Cu6GeZn5 in P2/m, Co_Cu (next to 4 Cu, 2 Ge and 6 Zn), 1 in 12 by HSE06 (remark: doubtful: the cells may differ in a second way, such as a distortion that only some of them made, so their differences needn't come from the stated change) → substitution energy 0.65 eV
Cu2GaHf2 in P4/mbm, Sn_Ga, 1 in 6 by r²SCAN+SOC (remark: doubtful: it includes the strain energy of another functional's geometry) → substitution energy -0.03 eV
o-HfO2 in Pca21, F_O (4-fold site), 1 in 16 by r2SCAN → substitution energy 2.38 eV
B2 RuV, Cu_V, 1 in 16 by MACE-MPA-0 (machine-learned potential) → substitution energy -0.40 eV
Si3Y5 in Fmmm, Ga_Si (10-fold site), 1 in 12 by PBEsol → substitution energy 0.30 eV
Cd2S3Se3Zn4 in P3m1, Te_S (site 1 of 3), 1 in 12 by AM05 (remark: doubtful: it includes the strain energy of another functional's geometry) → substitution energy 0.71 eV
L12 GeNi3, Ru_Ge, 1 in 8 by LDA (remark: doubtful: it includes the strain energy of another functional's geometry) → substitution energy 2.65 eV
IrPt2Sc4Zn in R-3m, Mg_Sc (8-fold site), 1 in 16 by r2SCAN → substitution energy 0.63 eV
Cs2AgVS4 in Fddd, Ti substituting for V, 1 in 4 by HSE06 (remark: doubtful: it includes the strain energy of another functional's geometry) → substitution energy 0.05 eV
γ-CMo in P-6m2, Li_Mo, 1 in 18 by HSE06 → substitution energy 4.34 eV
AlV3Zr2 in R-3m, Si_Al, 1 in 4 by HSE06 → substitution energy -1.31 eV
HfPt9Zn2 in P4/mmm, Pd_Pt (site 3 of 4), 1 in 18 by PBEsol → substitution energy 0.05 eV
Ca2O4Sn in Pbam, Y_Sn, 1 in 4 by LDA (remark: doubtful: it includes the strain energy of another functional's geometry) → substitution energy -2.12 eV
Cu4RbSe3 in P4/mmm, Au_Cu, 1 in 16 by vdW-DF3-opt2 (remark: doubtful: it includes the strain energy of another functional's geometry) → substitution energy 0.55 eV
LaOSe2V in C2/m, Sn_V (12-fold site), 1 in 6 by SOGGA (remark: doubtful: it includes the strain energy of another functional's geometry) → substitution energy 1.44 eV
graphite (C) in P63/mmc, Be_C (site 1 of 2), 1 in 48 by HSE06 (remark: doubtful: it includes the strain energy of another functional's geometry) → substitution energy 5.46 eV
HfN6NbZr4 in P3m1, O_N (site 5 of 6), 1 in 18 by r²SCAN+D3(BJ) → substitution energy -1.36 eV
MoSe7TeW3 in Pm, Cl_Se (site 5 of 7), 1 in 28 by rVV10 → substitution energy 0.83 eV
AuGaNi2 in P4/mmm, Pb_Ga, 1 in 8 by PBEsol → substitution energy 1.65 eV
Ba2Zn4In3Sn in C222, Co substituting for Zn (site 2 of 3), 1 in 12 by SevenNet-0 (machine-learned potential) → substitution energy 1.07 eV
AuInSe3Sn in Cmcm, Bi_Sn, 1 in 6 by LDA (remark: doubtful: it includes the strain energy of another functional's geometry) → substitution energy 0.67 eV
MoN6Nb2Zr3 in P-6m2, W_Nb, 1 in 8 by HSE06 → substitution energy 2.26 eV
Ba2MgGe2O7 in P-421m, S substituting for O (next to 1 Ge), 1 in 14 by r2SCAN → substitution energy 2.43 eV
beta-AlNi, Sc_Ni, 1 in 16 by optB86b-vdW (remark: doubtful: it includes the strain energy of another functional's geometry) → substitution energy 2.26 eV
B5N2P2As in I-4m2, Al substituting for B (next to 2 N), 1 in 25 by TM (remark: doubtful: it includes the strain energy of another functional's geometry) → substitution energy -0.16 eV
Mo3Ru7Ti3 in R3m, Hf_Mo (next to 4 Mo and 12 Ru), 1 in 12 by PET-OMAD-S (machine-learned potential) → substitution energy -2.06 eV
GePt2 in P31m, Na_Ge (site 1 of 2), 1 in 9 by PBEsol → substitution energy 2.34 eV
pyrochlore Ge2Lu2O7 in Fd-3m, Al_Ge, 1 in 8 by r2SCAN → substitution energy -1.44 eV
2H-NbSe2 in P63/mmc, Ga_Nb, 1 in 8 by HSE06 (remark: doubtful: it includes the strain energy of another functional's geometry) → substitution energy 2.24 eV
MoRh4 in C2/m, W_Mo, 1 in 6 by rev-vdW-DF2 (remark: doubtful: it includes the strain energy of another functional's geometry) → substitution energy -0.14 eV
MnSn2 in I4/mcm, Ta_Mn, 1 in 8 by PBEsol (remark: doubtful) → substitution energy 0.11 eV
HfMn4V in F-43m, Y_Hf, 1 in 4 by PBEsol → substitution energy 1.77 eV